Calculated properties

* γ-germanium nitride (space group Fd-3m, no. 227), uniaxial strain ∥ [001]: -1.5%: HSE06@PBE computed band gap E_g 3.18 eV